DFT results

Compound & Case & Theory & Remark & IR intensity per cell with the field normal to the surface [km/mol] \\
\hline
Si(100)-(2×1):H with one H bonded to each Si of every dimer & band of the bend of CH bonded to two C and Hf (mixed with the rock of CH3 bonded to N; the 3rd highest in wavenumber of 6 such; 2 modes per cell) at the reacting site after the step Si-H* + HfCp(NMe2)3 → Si-Hf(C5H5)(NMe2)2* + HNMe2, 1.2 nm² cell & PBEsol & not checked against measurements; the product may have lower forms & 0.6 \\